First-principles data

Task: estimate the r²SCAN on HSE06 geometries result for C on Si's site next to Ge on Si's site in alpha-quartz SiO2 in P3221 (charge -1, spin 1/2, about C1 symmetry, nucleus: O with 1 C at 1.32 Å and 1 Ge at 2.00 Å, 2.0 Å from the atom with the most spin) (remark: this charge is never the stable one).
Answer: ¹⁷O quadrupolar coupling constant CQ -8.99 MHz and Voronoi atomic spin population ρ 0.189 electrons

Task: estimate the r²SCAN on HSE06 geometries result for an interstitial Mo atom (Mo_i) in monoclinic HfO2 (charge +1, spin 1/2, about C1 symmetry, nucleus: O with 3 Hf at 2.03 to 2.12 Å, 2.93 Å from the atom with the most spin).
Answer: ¹⁷O quadrupolar coupling constant CQ 0.76 MHz and Voronoi atomic spin population ρ 0.032 electrons

Task: estimate the r²SCAN on HSE06 geometries result for interstitial N in monoclinic ZrO2 in P21/c (charge +2, spin 1/2, about C1 symmetry, nucleus: O with 1 N at 1.35 Å and 3 Zr at 2.24 to 2.46 Å, 1.35 Å from the atom with the most spin).
Answer: ¹⁷O quadrupolar coupling constant CQ -11.4 MHz and Voronoi atomic spin population ρ 0.142 electrons

Task: estimate the r²SCAN on HSE06 geometries result for the Al-O pair (Al_Ga–O_i) in InGaZnO4 in P2/m, monoclinic (Ga and Zn ordered in rows, charge +1, spin 1/2, about Cs symmetry, nucleus: O with 1 O at 1.31 Å, 1 Al at 1.95 Å and 1 In at 2.36 Å, part of the defect and with the most spin) (remark: the sign means little, as η is near 1).
Answer: ¹⁷O quadrupolar coupling constant CQ -13.5 MHz

Task: estimate the r²SCAN on HSE06 geometries result for substitutional Cu on the In site (Cu_In) in cubic In2O3 (charge +1, spin 3/2, on the In site with 6 O at a mean 2.18 Å, about C1 symmetry, nucleus: O with 1 Cu at 2.02 Å and 2 In at 2.26 to 2.37 Å, 2.02 Å from the atom with the most spin) (remark: the ground state is unsure).
Answer: ¹⁷O quadrupolar coupling constant CQ -9.47 MHz and Voronoi atomic spin population ρ 0.752 electrons

Task: estimate the r²SCAN on HSE06 geometries result for a Si-site vacancy (V_Si) in sinoite (Si2N2O) (charge +1, spin 1/2, about C1 symmetry, nucleus: O with 1 Si at 1.64 Å, with the most spin) (remark: the state is in doubt).
Answer: ¹⁷O quadrupolar coupling constant CQ -12.1 MHz and Voronoi atomic spin population ρ 0.735 electrons

Task: estimate the r²SCAN on HSE06 geometries result for a vacancy of Ge in rutile GeO2 in P42/mnm (charge -2, spin 1, about Ci symmetry, nucleus: O with 3 Ge at 1.86 to 1.93 Å, 2.55 Å from the atom with the most spin, mean of 2 alike).
Answer: ¹⁷O quadrupolar coupling constant CQ 7.27 MHz and Voronoi atomic spin population ρ 0.030 electrons

Q: What does r²SCAN on HSE06 geometries give for an O-site vacancy (V_O) in zircon-type HfSiO4 (charge -3, spin 1/2, about Cs symmetry, nucleus: O with 1 Si at 1.77 Å and 2 Hf at 2.09 to 2.20 Å, 3.76 Å from the atom with the most spin) (remark: the state is in doubt)?
A: The ¹⁷O quadrupolar coupling constant CQ is -2.86 MHz and the Voronoi atomic spin population ρ is 0.015 electrons.

Task: estimate the r²SCAN on HSE06 geometries result for substitutional La on the Zr site (La_Zr) in HfZrO4 in Pc, monoclinic (polar orthorhombic phase, Hf and Zr in alternate (001) planes, charge +2, spin 3/2, about C1 symmetry, nucleus: O with 1 O at 2.09 Å, 2 Zr at 2.20 to 2.27 Å and 2 Hf at 2.21 to 2.32 Å, 6.37 Å from the atom with the most spin) (remark: a lower, rearranged state exists; the ground state is unsure; the defect's images may have set the spin's place).
Answer: ¹⁷O quadrupolar coupling constant CQ -5.86 MHz and Voronoi atomic spin population ρ 0.376 electrons

Q: What does r²SCAN on HSE06 geometries give for the P-O pair (P_Si–O_i) in 4H-SiC (4H polytype, charge 0, spin 1/2, on the hexagonal site of Si, about Cs symmetry, nucleus: O with 1 C at 1.41 Å and 1 P at 1.59 Å, part of the defect, 1.59 Å from the atom with the most spin) (remark: this charge is never the stable one)?
A: The ¹⁷O quadrupolar coupling constant CQ is -9.66 MHz and the Voronoi atomic spin population ρ is 0.016 electrons.

Task: estimate the r²SCAN on HSE06 geometries result for a vacancy of Zr in ZrSiO4 in I41/amd (charge -3, spin 1/2, about Cs symmetry, nucleus: O with 1 Si at 1.61 Å and 2 Zr at 2.15 to 2.30 Å, 2.73 Å from the atom with the most spin, mean of 2 alike) (remark: this charge is never the stable one; the state is in doubt).
Answer: ¹⁷O quadrupolar coupling constant CQ -2.47 MHz and Voronoi atomic spin population ρ 0.030 electrons

Task: estimate the r²SCAN on HSE06 geometries result for a vacancy of O next to a vacancy of O in MgO in Fm-3m (charge +1, spin 1/2, about D2h symmetry, nucleus: O with 6 Mg at 2.09 to 2.13 Å, 2.09 Å from the atom with the most spin, mean of 2 alike).
Answer: ¹⁷O quadrupolar coupling constant CQ -0.43 MHz and Voronoi atomic spin population ρ 0.016 electrons

Task: estimate the r²SCAN on HSE06 geometries result for a vacancy of O next to a vacancy of Sn in rutile SnO2 in P42/mnm (charge -1, spin 1/2, about C1 symmetry, nucleus: O with 3 Sn at 2.07 to 2.08 Å, 2.63 Å from the atom with the most spin).
Answer: ¹⁷O quadrupolar coupling constant CQ 5.26 MHz and Voronoi atomic spin population ρ 0.080 electrons

Q: What does r²SCAN on HSE06 geometries give for the O-vacancy pair (O_N–V_Al) in AlN (charge +1, spin 3/2, about Cs symmetry, nucleus: O with 3 Al at 1.83 to 1.84 Å, part of the defect, 3.49 Å from the atom with the most spin) (remark: a state with opposed spins is lower; the ground state is unsure)?
A: The ¹⁷O quadrupolar coupling constant CQ is 2.71 MHz and the Voronoi atomic spin population ρ is 0.017 electrons.

Task: estimate the r²SCAN on HSE06 geometries result for an Al-site vacancy (V_Al) in θ-Al2O3 in C2/m, monoclinic (charge +1, spin 1, on the Al site with 4 O at a mean 1.77 Å, about C1 symmetry, nucleus: O with 1 O at 1.32 Å and 1 Al at 2.07 Å, 6.5 Å from the atom with the most spin) (remark: the state is in doubt).
Answer: ¹⁷O quadrupolar coupling constant CQ 16.1 MHz and Voronoi atomic spin population ρ 0.553 electrons

Task: estimate the r²SCAN on HSE06 geometries result for the N-vacancy pair (N_O–V_Ga) in β-Ga2O3 (charge +3, spin 1/2, on the Ga site with 4 O at a mean 1.84 Å and the O site with 3 Ga at a mean 1.91 Å, about Cs symmetry, nucleus: O with 1 N at 1.32 Å, 1.32 Å from the atom with the most spin).
Answer: ¹⁷O quadrupolar coupling constant CQ -14.4 MHz and Voronoi atomic spin population ρ 0.146 electrons

Q: What does r²SCAN on HSE06 geometries give for a Zn-site vacancy (V_Zn) in ZnO (charge 0, spin 1, about Cs symmetry, nucleus: O with 4 Zn at 1.95 to 1.99 Å, 3.02 Å from the atom with the most spin, mean of 2 alike)?
A: The ¹⁷O quadrupolar coupling constant CQ is -0.65 MHz and the Voronoi atomic spin population ρ is 0.044 electrons.